Calculated properties

crystal, space group, case, method, result
Sr₂ScTaO₆, Amm2, -, DFT (PBEsol), longest Ta bond length in the first coordination shell 2.044 Å
TaSiCSn, Pmm2, at 7.5 GPa, DFT (r2SCAN), longest Ta bond length in the first coordination shell 3.013 Å; volumetric change -5.243 %
TaVO₅, P2₁/m, [100] axis strained uniaxially by +0.5%, DFT (PBEsol), longest Ta bond length in the first coordination shell 2.223 Å; mean transverse normal strain -0.086 %
ZrTa₅C₆, P2/m, (001) in-plane biaxial strain of -1%, DFT (PBEsol), longest Ta bond length in the first coordination shell 2.235 Å; lattice strain perpendicular to the (001) planes 0.718 %
Ti₂TaAl₃, Pmmm, -, DFT (PBEsol), longest Ta bond length in the first coordination shell 2.841 Å
TaPtSe4, P2/m, at 2 GPa, PBE+D3(BJ), longest Ta bond length in the first coordination shell 2.597 Å; volumetric change -4.317 %
Ta₄WTi₂C₇, Cm, (001) in-plane biaxial strain of -1.6%, DFT (r2SCAN), longest Ta bond length in the first coordination shell 2.239 Å; lattice strain perpendicular to the (001) planes 0.990 %
Ta₂W₃, Fmmm, -, DFT (PBEsol), longest Ta bond length in the first coordination shell 2.779 Å